## p(2×2) buckled-dimer reconstruction of clean Si(100), band of the bend of CH bonded to two C and Hf (mixed with the C-C stretch of CH bonded to two C and Hf; antisymmetric deformation of CH3 bonded to N; the highest in wavenumber of 6 such; 2 modes per cell) at the reacting site after the step HfCp(NMe2)3 → Hf(C5H5)(NMe2)2* + NMe2*, in-plane cell area of 1.2 nm²
rev-vdW-DF2 results
remark: not checked against measurements; the product may have lower forms
infrared intensity (per cell, field normal to the surface): 1.6 km/mol

## NH2/H-terminated GaN(10-10) (one NH2 on each surface Ga, one H on each surface N), band of the bend of NH bonded to three Ga (2 modes per cell) at the reacting site after the step N-H* + HfCl4 → N-HfCl3* + HCl, in-plane cell area of 1.0 nm²
PBEsol results
remark: not checked against measurements; the product may have lower forms; rough, from few k-points
infrared intensity (per cell, summed over both in-plane directions): 240 km/mol

## α-cristobalite SiO2(101) with 4.9 single silanols per nm², band of the antisymmetric deformation of CH3 bonded to Si (6 modes per cell) at the reacting site before the step O-SiMe3* + AlCl3 → O-AlCl2* + SiMe3Cl (earlier: SiMe3(NMe2) binds at O-H and loses NMe2 as HNMe2), 1.6 nm² cell
PBEsol results
remark: not checked against measurements
infrared intensity (per cell, field normal to the surface): 12 km/mol

## a-InGaZnO4 (6.9 OH/nm²), band of the rock of CH3 bonded to Al (2 modes per cell) at the reacting site before the step O-AlMe(OiPr)* + H2O → O-Al(OH)(OiPr)* + CH4 (earlier: AlMe2(OiPr) monomer binds at O-H and loses Me as CH4), in-plane cell area of 1.2 nm²
PBEsol results
remark: not checked against measurements; one small patch, and a learned potential made the glass
infrared intensity (per cell, field normal to the surface): 2.9 km/mol

## bare molybdenum (110) substrate, band of the skeletal bend at CH bonded to two C and two Mo (2 modes per cell) at the reacting site after the step RuCp2 → Ru(C5H5)* + C5H5*, in-plane cell area of 1.1 nm²
rev-vdW-DF2 results
remark: not checked against measurements; the product may have lower forms
infrared intensity (per cell, field normal to the surface): 0.1 km/mol

## bare iridium (111) substrate, band of the rock of CH3 bonded to N (the 2nd highest in wavenumber of 4 such; one mode per cell) at the reacting site after the step Hf(NMe2)4 → Hf(NMe2)3* + NMe2*, in-plane cell area of 1.0 nm²
rev-vdW-DF2 results
remark: not checked against measurements; the product may have lower forms
infrared intensity (per cell, field normal to the surface): 0.4 km/mol

## H-terminated Ge(100)-(2×1) (one H per dimer atom), band of the bend of GeH bonded to three Ge (6 modes per cell) at the reacting site before the step Ge-H* + MoO2Cl2 → Ge-MoO2Cl* + HCl, in-plane cell area of 1.3 nm²
PBEsol results
remark: not checked against measurements
infrared intensity (per cell, field normal to the surface): 0.7 km/mol

## bare copper (100) substrate, band of the Mo-O stretch of O bonded to two Cu and Mo (one mode per cell) at the reacting site after the step MoO2Cl2 → MoO2Cl* + Cl*, in-plane cell area of 1.0 nm²
rev-vdW-DF2 results
remark: not checked against measurements; the product may have lower forms
infrared intensity (per cell, field normal to the surface): 0.2 km/mol

## (0001) surface of β-Si3N4 bearing 6.0 NH2 and 6.0 NH per square nanometer, band of the scissor of NH2 bonded to Si (mixed with the scissor of NH2 bonded to Hf; 3 modes per cell) at the reacting site before the step N-H* + N-Hf(NH2)3* → (N)2Hf(NH2)2* + NH3 (earlier: HfCl4 binds at N-H and loses Cl as HCl, then NH3 replaces the grafted group's Cl with NH2, releasing HCl (three times)), in-plane cell area of 1.5 nm²
rev-vdW-DF2 results
remark: not checked against measurements
infrared intensity (per cell, field normal to the surface): 70 km/mol

## bare hexagonal La2O3(0001), band of the antisymmetric N-C stretch of CH3 bonded to N (mixed with the rock of CH3 bonded to N; one mode per cell) at the reacting site after the step SiMe3(NMe2) → SiMe3* + NMe2*, 1.2 nm² cell
r2SCAN+rVV10 results
remark: not checked against measurements; the product may have lower forms
infrared intensity (per cell, field normal to the surface): 0.7 km/mol

## bare ruthenium (0001) substrate, band of the rock of CH3 bonded to N (mixed with the antisymmetric N-C stretch of CH3 bonded to N; the 3rd highest in wavenumber of 3 such; 2 modes per cell) at the reacting site before the step NMe2* + H* → HNMe2 (earlier: HNMe2 dissociates at a bond to H), in-plane cell area of 1.0 nm²
rev-vdW-DF2 results
remark: not checked against measurements
infrared intensity (per cell, field normal to the surface): 0.0 km/mol

## surface-hydroxylated α-Al2O3(0001) with bridge-bonded OH at an areal density of 15.3 nm⁻², band of the C-H stretch of CH2 bonded to two C (the lower in wavenumber of 2 such; one mode per cell) at the reacting site after the step Ru(chd)(CO)3 → Ru(chd)(CO)2* + CO (chd = 1,3-cyclohexadiene), in-plane cell area of 1.4 nm²
r2SCAN+rVV10 results
remark: not checked against measurements; the product may have lower forms
infrared intensity (per cell, field normal to the surface): 3.2 km/mol

## OH-covered monoclinic HfO2(-111) (2.3 terminal OH nm⁻², 2.3 bridging OH nm⁻²), band of the antisymmetric Hf-O stretch of O bonded to two Hf and Mo (one mode per cell) at the reacting site before the step O-MoF5* + H2O → O-MoF4(OH)* + HF (earlier: MoF6 binds at O-H and loses F as HF), in-plane cell area of 1.3 nm²
r2SCAN+rVV10 results
remark: not checked against measurements; other bonds also changed, which the equation doesn't show
infrared intensity (per cell, field normal to the surface): 6.8 km/mol